formula, symmetry, case, method, conduction band minimum below the vacuum level [eV]
Sr3As4, Fdd2, "(010) surface, 13.3 Å film", HSE06@PBE, 2.51
corundum-type In2S3 (10-11) surface, -, 8.2 Å film, PBEsol, 5.36